r²SCAN + SOC predicts that electrons in PdAs2 (space group Pa-3) (remark: The undoped crystal's own electrons and holes change the coefficient by 10 μV/K or more up to 10²¹ per cm³ at 300 K, up to 10²¹ at 600 K and up to 10²¹ at 900 K, and the second set's often at heavier doping and lower temperature too. Those values, of which some even have their sign reversed, hang on the overlap, and on giving electrons and holes the same relaxation time. r2SCAN can close a real gap. HSE06 gives these bands no gap) has a thermoelectric power (TEP) at 900 K with doping of 1e+18 per cubic centimetre of 25 uV/K, a thermoelectric power (TEP) at 900 K with doping of 1e+19 per cubic centimetre of 24 uV/K, a thermoelectric power (TEP) at 900 K with doping of 1e+20 per cubic centimetre of 19 uV/K and a thermoelectric power (TEP) at 900 K with doping of 1e+21 per cubic centimetre of -31 uV/K. HSE06 + SOC gives negative charge carriers (e⁻) in cubic Al₄Sb₃As (space group #215) a thermoelectric power (TEP) at 900 K with doping of 1e+18 per cubic centimetre of -515 uV/K, a thermoelectric power (TEP) at 900 K with doping of 1e+19 per cubic centimetre of -329 uV/K and a thermoelectric power (TEP) at 900 K with doping of 1e+20 per cubic centimetre of -193 uV/K. r²SCAN + SOC gives p-type carriers in rhombohedral Ga₃O₃(PO₄) (space group #160) a thermoelectric power (TEP) at 900 K with doping of 1e+18 per cubic centimetre of 875 uV/K, a thermoelectric power (TEP) at 900 K with doping of 1e+19 per cubic centimetre of 677 uV/K, a thermoelectric power (TEP) at 900 K with doping of 1e+20 per cubic centimetre of 479 uV/K and a thermoelectric power (TEP) at 900 K with doping of 1e+21 per cubic centimetre of 281 uV/K. r²SCAN + SOC gives holes in GeOSe (space group P21/c) a thermoelectric power (TEP) at 900 K with doping of 1e+18 per cubic centimetre of 777 uV/K, a thermoelectric power (TEP) at 900 K with doping of 1e+19 per cubic centimetre of 579 uV/K, a thermoelectric power (TEP) at 900 K with doping of 1e+20 per cubic centimetre of 381 uV/K and a thermoelectric power (TEP) at 900 K with doping of 1e+21 per cubic centimetre of 188 uV/K. r²SCAN + SOC gives p-type carriers in monoclinic Ca₁₁Al₁₄O₃₂ (space group #5) (remark: The holes are so heavy that they may hop rather than move in bands, which the calculation assumes) a thermoelectric power (TEP) at 900 K with doping of 1e+18 per cubic centimetre of 800 uV/K, a thermoelectric power (TEP) at 900 K with doping of 1e+19 per cubic centimetre of 602 uV/K, a thermoelectric power (TEP) at 900 K with doping of 1e+20 per cubic centimetre of 404 uV/K and a thermoelectric power (TEP) at 900 K with doping of 1e+21 per cubic centimetre of 215 uV/K. r²SCAN + SOC predicts that negative charge carriers (e⁻) in tetragonal Cu₂InAlS₄ (space group #82) has a thermoelectric power (TEP) at 900 K with doping of 1e+18 per cubic centimetre of -441 uV/K, a thermoelectric power (TEP) at 900 K with doping of 1e+19 per cubic centimetre of -250 uV/K and a thermoelectric power (TEP) at 900 K with doping of 1e+20 per cubic centimetre of -100 uV/K. HSE06 + SOC predicts that p-type carriers in monoclinic Ba₃SnP₃ (space group #14) has a thermoelectric power (TEP) at 900 K with doping of 1e+18 per cubic centimetre of 640 uV/K, a thermoelectric power (TEP) at 900 K with doping of 1e+19 per cubic centimetre of 444 uV/K, a thermoelectric power (TEP) at 900 K with doping of 1e+20 per cubic centimetre of 249 uV/K and a thermoelectric power (TEP) at 900 K with doping of 1e+21 per cubic centimetre of 73 uV/K. HSE06 + SOC gives p-type carriers in tetragonal Na₂Al(OH)₄Cl (space group #129) a thermoelectric power (TEP) at 900 K with doping of 1e+18 per cubic centimetre of 815 uV/K, a thermoelectric power (TEP) at 900 K with doping of 1e+19 per cubic centimetre of 617 uV/K, a thermoelectric power (TEP) at 900 K with doping of 1e+20 per cubic centimetre of 419 uV/K and a thermoelectric power (TEP) at 900 K with doping of 1e+21 per cubic centimetre of 224 uV/K. HSE06 + SOC predicts that negative charge carriers (e⁻) in cubic Zn₃BeSe₄ (space group #215) has a thermoelectric power (TEP) at 900 K with doping of 1e+18 per cubic centimetre of -408 uV/K, a thermoelectric power (TEP) at 900 K with doping of 1e+19 per cubic centimetre of -218 uV/K and a thermoelectric power (TEP) at 900 K with doping of 1e+20 per cubic centimetre of -78 uV/K. HSE06 + SOC predicts that holes in Ca3GeN3 (space group R-3) has a thermoelectric power (TEP) at 900 K with doping of 1e+18 per cubic centimetre of 719 uV/K, a thermoelectric power (TEP) at 900 K with doping of 1e+19 per cubic centimetre of 544 uV/K, a thermoelectric power (TEP) at 900 K with doping of 1e+20 per cubic centimetre of 346 uV/K and a thermoelectric power (TEP) at 900 K with doping of 1e+21 per cubic centimetre of 152 uV/K. HSE06 + SOC gives p-type carriers in tetragonal AgInGeTe₄ (space group #82) a thermoelectric power (TEP) at 900 K with doping of 1e+18 per cubic centimetre of 609 uV/K, a thermoelectric power (TEP) at 900 K with doping of 1e+19 per cubic centimetre of 420 uV/K, a thermoelectric power (TEP) at 900 K with doping of 1e+20 per cubic centimetre of 235 uV/K and a thermoelectric power (TEP) at 900 K with doping of 1e+21 per cubic centimetre of 94 uV/K. HSE06 + SOC predicts that holes in InTiF5 (space group Immm) has a thermoelectric power (TEP) at 900 K with doping of 1e+18 per cubic centimetre of 715 uV/K, a thermoelectric power (TEP) at 900 K with doping of 1e+19 per cubic centimetre of 517 uV/K, a thermoelectric power (TEP) at 900 K with doping of 1e+20 per cubic centimetre of 320 uV/K and a thermoelectric power (TEP) at 900 K with doping of 1e+21 per cubic centimetre of 132 uV/K. HSE06 + SOC predicts that negative charge carriers (e⁻) in monoclinic MgP₂O₆ (space group #15) has a thermoelectric power (TEP) at 900 K with doping of 1e+18 per cubic centimetre of -549 uV/K, a thermoelectric power (TEP) at 900 K with doping of 1e+19 per cubic centimetre of -352 uV/K and a thermoelectric power (TEP) at 900 K with doping of 1e+20 per cubic centimetre of -168 uV/K. r²SCAN + SOC predicts that negative charge carriers (e⁻) in trigonal Cs₂HfF₆ (space group #164) has a thermoelectric power (TEP) at 900 K with doping of 1e+18 per cubic centimetre of -759 uV/K, a thermoelectric power (TEP) at 900 K with doping of 1e+19 per cubic centimetre of -560 uV/K, a thermoelectric power (TEP) at 900 K with doping of 1e+20 per cubic centimetre of -365 uV/K and a thermoelectric power (TEP) at 900 K with doping of 1e+21 per cubic centimetre of -185 uV/K. HSE06 + SOC gives holes in Rb6OBr4 (space group R-3c) (remark: The holes are so heavy that they may hop rather than move in bands, which the calculation assumes) a thermoelectric power (TEP) at 900 K with doping of 1e+18 per cubic centimetre of 822 uV/K, a thermoelectric power (TEP) at 900 K with doping of 1e+19 per cubic centimetre of 624 uV/K, a thermoelectric power (TEP) at 900 K with doping of 1e+20 per cubic centimetre of 425 uV/K and a thermoelectric power (TEP) at 900 K with doping of 1e+21 per cubic centimetre of 222 uV/K. HSE06 + SOC gives negative charge carriers (e⁻) in triclinic BiMgO(AsO₄) (space group #2) a thermoelectric power (TEP) at 900 K with doping of 1e+18 per cubic centimetre of -748 uV/K, a thermoelectric power (TEP) at 900 K with doping of 1e+19 per cubic centimetre of -550 uV/K, a thermoelectric power (TEP) at 900 K with doping of 1e+20 per cubic centimetre of -352 uV/K and a thermoelectric power (TEP) at 900 K with doping of 1e+21 per cubic centimetre of -155 uV/K.